First-principles data

With rev-vdW-DF2, we obtain for the band of the O-H stretch of weakly hydrogen-bonded OH bonded to Si (the lower in wavenumber of 2 such; 2 modes per cell) at the reacting site before the step O-H* + SiMe3(OEt) → O-SiMe2(OEt)* + CH4 on (101) surface of α-cristobalite SiO₂ with 4.9 Q³ silanols/nm² (simulation cell of 1.6 nm²) (remark: such values missed their lab check in r2SCAN+rVV10) a harmonic freq. (intensity-weighted avg.) of 3539 1/cm.